Simulation summary

Y4FeRuCo2 (Pm) (+1.5% biaxial strain in the (010) plane) was studied in PBEsol+DMFT, where its long-time d-shell moment in the paramagnet (maximum over sites) equals 0.967 Bohr magnetons, its largest unscreened (instantaneous) d-shell local moment equals 2.007 Bohr magnetons and its m*/m$_{band}$ equals 1.702.
tetragonal Ta$_5$W$_4$Mo (P4/mmm) was studied in DFT (PBEsol), where its computed energy gap equals 0.0 eV.